Simulation summary

## D019 Mg3Y
HSE results
density of states within about 0.2 eV of the Fermi level: 0.712 states/eV per atom

## SnSiGe2 (R3m, No. 160), -1.5% biaxial strain in the (0001) plane
SevenNet-l3i5 (machine-learned potential) results
volume: 24.9 Å³ per atom

## CdHgSeTe (P-6m2, No. 187)
HSE results
mean electron effective mass: 0.18 electron masses

## SbRh3 (Pm-3m)
rVV10 results
calculated band gap: 0.00 eV

## Mg2SSe (I-42d, No. 122)
evGW0@PBEsol results
calculated band gap: 4.57 eV

## Sn2PtS4Se2 (C2/m, No. 12)
HSE06+D3(BJ) results
calculated band gap: 1.15 eV

## RhPt5 (C2/m)
HSE03 results
calculated band gap: 0.00 eV

## Cu2HgO3 (R-3m, No. 166)
HSE results
remark: doubtful: the run may have ended in a false, metastable or unconverged electronic or spin state
calculated band gap: 0.00 eV

## Sr2Sn3O8 (C2/m, No. 12)
GGA-PBEsol results
mean electron effective mass: 0.35 electron masses

## ScCu4Cd (F-43m), -1.2% biaxial strain in the (110) plane
GGA-PBEsol results
density of states within about 0.2 eV of the Fermi level: 0.505 states/eV per atom
energy relative to the unstrained cell: 3.141 meV/atom
mean in-plane stress, positive in tension: -3.045 GPa

## Pd4Ga (Cmmm, No. 65)
HSE results
formation energy: -0.45 eV per atom

## Si3GeC4 (P-43m)
DFT-LDA results
volume: 10.6 Å³ per atom